Within GGA-PBEsol, the CuSe<sub>2</sub> (100) surface (Pnnm) (10.0 Å thick) is found to have a surface energy per unit area of 0.55 J m⁻². RhCoPtAl3 (Immm) was studied in PET-OMat-S (machine-learned potential), where its V/N equals 13.3 Å3/atom.